Calculated properties

At the r2SCAN with semicore states level, a Zn atom (bonded to 4 O at 1.95 to 2.05 Å) (the lower in coupling of 2 such) in amorphous InZnO_x (In/Zn = 1/3) (defect-free, quenched sample 4) (remark: such values missed their lab check; a learned potential made the glass) shows a quadrupole coupling C_Q of ⁶⁷Zn of 13.0 MHz.
According to HSE06//r2SCAN+rVV10, a rearranged form of amorphous SiO2 with F, after adsorbing 4.1 HF per nm² (1.45 nm² cell) (remark: a rebuilt layer, which a real surface needn't reach; one patch of a glass that a learned potential made) has a shift of the vacuum level from the unmodified surface (against the potential deep in the slab) of -0.35 eV.
At the HSE06 hybrid DFT level, a trivalent silicon defect (neighbors: 2 Ge + 1 O) near the interface of Si-lattice-matched strained Si₀.₇₅Ge₀.₂₅(001) with a HfO₂-on-SiO₂ dielectric (0.4 Å into the Si0.75Ge0.25 from interface 4, the lower (001) face of Si0.75Ge0.25 against SiO2, total charge 0, reaction: Si• + H2O → Si-OH + H) (remark: one path at one site in one model; the molecule starts bonded to another atom; the released atom ends up bonded, not free; more than one step, with one saddle converged; not checked against measurements) shows a forward barrier of 1.82 eV.
At the HSE06 on r2SCAN geometries level, an O atom (bonded to 2 In and 1 Zn; 3.19 Å from the defect) at interstitial H (charge -1; as H on metal; nearest metals Zn at 1.6 Å, In at 1.8 Å, In at 3.4 Å, In at 3.4 Å and Zn at 3.4 Å) in amorphous InGaZnO4 (cooled at 3 K/ps) (remark: such values missed their lab check; a learned potential made the glass; usually not the lowest form at this charge; includes a lasting rearrangement of the glass) shows a quadrupole coupling C_Q of ¹⁷O of 5.42 MHz.